DFT results

Task: estimate the r2SCAN+rVV10 result for NbMoSSe3 [P3m1].
Answer: density of states within about 0.4 eV of the Fermi energy 0.367 states/eV per atom

Q: What does DFT (PBEsol) give for a neutral N-site vacancy (VN) in strontium pernitride [I4/mmm, No. 139] (24-atom cell)?
A: The density of states within about 0.4 eV of the Fermi energy is 0.525 states/eV per atom.

Task: estimate the DFT (PBE) result for a neutral Sr-site vacancy (VSr) (17-fold site) in Sr3Zn4Sb4 [C2/m, No. 12] (33-atom cell).
Answer: density of states within about 0.4 eV of the Fermi energy 0.331 states/eV per atom

Q: What does r2SCAN meta-GGA give for substitutional Bi on the Nb site (BiNb) in Nb3Mo3C5N [P31m, No. 157] (16.7% Bi)?
A: The density of states within about 0.4 eV of the Fermi energy is 0.451 states/eV per atom.

Q: What does rSCAN give for Sb4SeS2Te3 [Cm, No. 8]?
A: The density of states within about 0.4 eV of the Fermi energy is 0.269 states/eV per atom.

Q: What does r2SCAN meta-GGA give for substitutional Pt on the Pd site (PtPd) in PdPb2 [I4/mcm, No. 140] (25% Pt)?
A: The density of states within about 0.4 eV of the Fermi energy is 0.453 states/eV per atom.

Task: estimate the DFT (PBEsol) result for a neutral H interstitial in NbO [Pm-3m] (24-atom cell).
Answer: density of states within about 0.4 eV of the Fermi energy 0.370 states/eV per atom

Task: estimate the MS2 result for substitutional Ga on the Sn site (GaSn) (next to 2 Si and 2 Sn) in ordered Si0.5Sn0.5 [I-4m2, No. 119] (16.7% Ga).
Answer: density of states within about 0.4 eV of the Fermi energy 0.173 states/eV per atom

Task: estimate the DFT (PBE) result for Ti2CN [P-3m1, No. 164].
Answer: density of states within about 0.4 eV of the Fermi energy 0.409 states/eV per atom

Task: estimate the DFT (PBEsol) result for ordered Sn0.625Ge0.375 [P-43m, No. 215] (remark: doubtful).
Answer: density of states within about 0.4 eV of the Fermi energy 0.096 states/eV per atom

Task: estimate the DFT (PBEsol) result for YLaSb2Te2 [P4mm, No. 99] (remark: doubtful).
Answer: density of states within about 0.4 eV of the Fermi energy 0.216 states/eV per atom

Q: What does r2SCAN+rVV10 give for neutral Pt on the Ni site (PtNi) in PtNiSi2 [Pmc2_1, No. 26] (32-atom cell)?
A: The density of states within about 0.4 eV of the Fermi energy is 0.250 states/eV per atom.